First-principles data

[DFT (PBEsol)] Nb3Ni (Pm-3n): min. optical phonon freq. at Γ (imag. as negative) = 118.2 cm-1, electron-phonon coupling constant λ = 0.959, electron mean free path at 300 K = 1.606 nm
[AM05+U] SrHfNb2O8 (P-3m1), in the SrHfV2O8 lattice: calculated band gap = 4.14 eV
[MVS] ordered Sn2.5Si0.5N4 (Pm) (remark: doubtful): hole effective mass mh* harmonically averaged over directions = 1.618 m_e
[revTPSS] YSc2Cu3O6 (C2/m) (remark: doubtful: it includes the strain energy of another functional's geometry): formation energy referenced to the R-3m phases of ScCuO2 and YCuO2 = 10.32 meV atom⁻¹
[optB88-vdW] ordered W0.5Mo0.5Pt2 (P4/mmm), under uniaxial strain of +2.4% in the [001] direction, other dimensions fixed: calculated band gap = 0.00 eV
[r2SCAN meta-GGA] LaAuIn5 (P4/mmm): N(E) within ~0.2 eV of EF = 0.410 states/eV per atom
[CHGNet 0.3.0 (machine-learned potential)] Pb2MgSnTe4 (R3m), -1% (11-20) biaxial strain: strain energy = 0.185 meV atom⁻¹, mean in-plane stress σ∥ (positive = tensile) = -0.211 GPa
[r2SCAN meta-GGA] TiNbWN3 (P-6): formation energy per atom = -1.24 eV atom⁻¹